According to DFT (PBEsol), ordered Sn0.125Ge0.125Si0.75 [Pmm2] has a lowest optical phonon frequency at Γ (imaginary shown as negative) of 68.24 cm-1.